First-principles data

Q: What does RPBE-D3//r2SCAN+rVV10 give for Co(CO)<sub>3</sub>(NO) adsorbed on the α-cristobalite SiO<sub>2</sub> (101) surface (4.9 single silanols nm⁻²) (molecularly adsorbed at 0.61 per nm²) (remark: the same calculation in r2SCAN+rVV10 missed its lab check)?
A: The E<sub>ads</sub> (negative for stable adsorption) is -0.40 eV.